First-principles data

- CuS3V in Pnma: r²SCAN elastic constant C44 14.2 GPa, elastic constant C55 37.2 GPa, elastic constant C66 22.9 GPa
- AsBiNi in Pmn21: r²SCAN formation energy per atom -0.11 eV per atom
- PtSSe in P3m1: r²SCAN+rVV10 Pt 5d orbital occupancy per atom 8.3, normalized first moment of the occupied Pt 5d projected density of states about the VBM -4.54 eV, Se 4p orbital occupancy per atom 4.2, normalized first moment of the occupied Se 4p projected density of states about the VBM -4.04 eV, S 3p orbital occupancy per atom 4.4, normalized first moment of the occupied S 3p projected density of states about the VBM -4.00 eV
- CaLa2Se4 in P2/m: r²SCAN+rVV10 calculated smallest direct band-gap energy Eg,dir 1.65 eV